Computed values

When an interstitial O atom near the interface of HfO2 with GaN(0001) (3.3 Å into the GaN from interface 1, the Ga face, (0001), of GaN against HfO2, bonded to 4 Ga at charge +2, bonded to 2 Ga + 1 N at charge 0) is calculated with HSE06 (remark: one site in one model; includes a wider rearrangement of the stack; the defect moves or rebonds away from this site; this method missed its lab check), the Fermi level position above the GaN VBM where the stable charge state changes between +2 and +1 is 1.41 eV, the CTL (+2/+1) depth below the GaN CBM is 1.80 eV, the (+2/+1) charge transition level above the a-HfO2 VBM is 2.49 eV, the depth of the (+2/+1) defect level below the conduction band edge of amorphous HfO2 is 3.06 eV, the Fermi level position above the GaN VBM where the stable charge state changes between +1 and 0 is 1.46 eV and the CTL (+1/0) depth below the GaN CBM is 1.75 eV.
When a Ga vacancy near the interface of an Al2SiO5 layer on a GaN(0001) substrate (GaN (000-1) N-face against Al2SiO5, interface 2, 1.5 Å into GaN, site bonded to 4 N) is calculated with TASK (remark: one site in one model; one charge is only metastable; the defect moves or rebonds away from this site; includes a wider rearrangement of the stack; not converged with the cell's size; the same calculation in HSE06 missed its lab check), the Fermi level position above the GaN VBM where the stable charge state changes between +4 and +3 is -0.18 eV.
We ran HISS on Si3N4/GaN(1-100) interface with a nearby nitrogen vacancy (3.4-Å depth into GaN relative to interface 2, bonded to 4 Ga atoms) (remark: one site in one model; the same calculation in HSE06 missed its lab check) and found that its Fermi level position above the GaN VBM where the stable charge state changes between +1 and 0 is 3.34 eV and its Fermi level position above the GaN VBM where the stable charge state changes between 0 and -1 is 3.44 eV.
When SiO2/GaN(1-100) interface with a nearby nitrogen vacancy (1.8-Å depth into GaN relative to interface 2, bonded to 4 Ga atoms) is calculated with r2SCAN (remark: one site in one model; a metastable level in HSE06; the defect moves or rebonds away from this site; its rebonding leaves an atom further out short of a bond; not converged with the cell's size; a charge may be bound only by the small cell; the same calculation in HSE06 missed its lab check), the Fermi level position above the GaN VBM where the stable charge state changes between +3 and +2 is 1.14 eV.
When Si on Ga's site with added H near the interface of Al2O3 on GaN(0001) (interface 1 (Al2O3 on Ga-polar GaN(0001)), 3.5 Å into the GaN) is calculated with r2SCAN (remark: one site in one model; the passivant doesn't stay bonded at the defect; its depth differs with its charge; the same calculation in HSE06 missed its lab check), the Fermi level position above the GaN VBM where the stable charge state changes between +2 and 0 is 2.00 eV.
When near-interface Ga vacancy in a pseudomorphic Al0.5Ga0.5N/GaN(0001) heterostructure (1.0 Å inside Al0.5Ga0.5N, measured from interface 2 with the N-polar (000-1) face of GaN, bonded to 4 N) is calculated with HSE06 (remark: one site in one model; a metastable level; a broken-symmetry spin state; this method missed its lab check), the Fermi level position above the GaN VBM where the stable charge state changes between +1 and 0 is 0.61 eV, the CTL (+1/0) depth below the GaN CBM is 2.60 eV, the Fermi level position above the Al0.5Ga0.5N VBM where the stable charge state changes between +1 and 0 is 0.98 eV and the CTL (+1/0) depth below the Al0.5Ga0.5N CBM is 3.17 eV.
We ran TASK on C_N near the interface of pseudomorphic Al0.25Ga0.75N on GaN(0001) (3.6 Å into the Al0.25Ga0.75N from interface 1, the Ga face, (0001), of GaN against Al0.25Ga0.75N) (remark: one site in one model; one charge is only metastable; the same calculation in HSE06 missed its lab check) and found that its Fermi level position above the GaN VBM where the stable charge state changes between +1 and 0 is -0.09 eV.